First-principles data

Na-atom interstitial in amorphous SiCN:H film material with hydrogen concentration of 39 at.%, charge 0, mean over cells' lowest sites / DD-PBE0 on r2SCAN geometries (remark: not checked against measurements; the glass is a bond-switching model; charge or spin leaves the guest in some cells; the glass settled further in some cells) / solution energy referenced to the isolated Na atom: -0.31 eV
NiSi in Pnma, no. 62, Ge in an interstitial position / PBEsol on r2SCAN geometries (remark: not checked against measurements; it pushes an atom of Si off its site) / impurity formation energy of Ge with μ_Ge = E_bulk(Ge): 3.32 eV
OH-containing amorphous SiO₂ (OH/Si molar ratio 1/6, cell composition Si₃₆O₇₅H₆), one NH3 molecule, at one cell's lowest site, centred 2.26 Å from the nearest atom of the undisturbed glass, closest contact N to H 1.55 Å / r2SCAN on r2SCAN+rVV10 geometries (remark: not checked against measurements; the glass is a bond-switching model) / insertion energy (from the gas phase, negative when bound): -0.69 eV
hydrogenated amorphous silicon nitride (a-SiN:H, 20 at.% H, Si₄₄N₆₂H₂₆ supercell), one H2 molecule, at one cell's lowest site, centred 2.17 Å from the nearest atom of the undisturbed glass, closest contact H to H 2.12 Å / rev-vdW-DF2 on r2SCAN+rVV10 geometries (remark: not checked against measurements; the glass is a bond-switching model) / insertion energy (from the gas phase, negative when bound): -0.06 eV
an extra Cu atom in amorphous Na2Si2O5, charge +2, Fermi level at mid-gap, mean over cells' lowest sites / DD-PBE0 on r2SCAN geometries (remark: not checked against measurements; a learned potential made the glass) / solution energy referenced to the isolated Cu atom: -2.69 eV
SiO₂ glass of ordinary density modelled by the bond-switching method, one N2 molecule, at one cell's lowest site, centred 3.25 Å from the nearest atom of the undisturbed glass, closest contact N to O 3.13 Å / PBE0-D3(BJ) on r2SCAN+rVV10 geometries (remark: not checked against measurements; the glass is a bond-switching model) / insertion energy (from the gas phase, negative when bound): -0.30 eV
NiAl in Pm3̄m, no. 221, P bound to the Ni vacancy, P next to 8 Al and 6 Ni, including the vacancy's formation, P taken from P2 gas, removed Ni referred to the pure element / r2SCAN+rVV10 on rescaled r2SCAN geometries (remark: not checked against measurements) / solution energy E_sol excluding zero-point energy: 1.09 eV / dissolution energy with r2SCAN zero-point correction: 1.11 eV
additional Cu atom in porous low-k organosilicate (SiCOH) containing two CH3 groups for every three Si, charge 0, mean over cells' lowest sites / r2SCAN+rVV10 on r2SCAN geometries (remark: not checked against measurements; the glass is a bond-switching model) / E_sol vs. bulk Cu: 3.53 eV / solution energy referenced to the isolated Cu atom: -0.61 eV
Mo interstitial in a-Zr₂Al₂O₇, charge +5, Fermi level at mid-gap, mean over cells' lowest sites / DD-PBE0 on r2SCAN geometries (remark: not checked against measurements; a learned potential made the glass) / solution energy referenced to the isolated Mo atom: -4.02 eV
TaSi2 in P6222, Ge on Si's site, rich limits set by the pure elements or spontaneous vacancies, ignoring other compounds / optB86b-vdW on r2SCAN geometries (remark: not checked against measurements) / Ge impurity formation energy in the Ta-rich limit, referenced to bulk Ge: -0.25 eV / Ge impurity formation energy in the Si-rich limit, referenced to bulk Ge: 0.43 eV
Ti2CN in I41/amd, interstitial H, most stable site, H next to 1 C, H taken from H2 gas / r2SCAN+rVV10 on rescaled r2SCAN geometries (remark: not checked against measurements) / solution energy E_sol excluding zero-point energy: 1.62 eV / dissolution energy with r2SCAN zero-point correction: 1.80 eV
TiTaN₂ in I4₁/amd, no. 141, Cu atom occupying a N lattice site, an ordered alloy / DFT-r2SCAN (remark: not checked against measurements) / solution energy of Cu relative to bulk Cu and N₂: 5.63 eV